First-principles data

Formula & Space group & System & Method & Lowest optical phonon at the zone centre (negative if imaginary) [cm⁻¹] \\
\hline
GaS & R$\bar{3}$m, no. 166 & - & LDA & 73.09 \\
CdHg3Te4 & I-42m & at 2 GPa & PBEsol & 13.41 \\
CuAgIn$_{2}$Se$_{2}$Te$_{2}$ & P1, no. 1 & +2.25% shear strain between [010] and [100] & BEEF-vdW & 35.21 \\
ordered Si$_{0.5}$Ge$_{0.1}$Sn$_{0.4}$ & R3m, no. 160 & at 1 GPa & r²SCAN & 40.48 \\
ordered MgSe$_{0.4}$Te$_{0.6}$ & I$\bar{4}$m2, no. 119 & - & HSE06 & 42.03 \\
CuInTe2 & I-42d & +1.8% shear strain between [110] and [001] & r²SCAN & 51.28 \\
ordered Sr$_{0.5}$Ca$_{1.5}$Cu & P4mm, no. 99 & - & PET-MAD-S 1.6 (machine-learned potential) & 39.01 \\
Ni2CuAl3 & Cmmm & at 5 GPa & EAM (force field) & 45.59 \\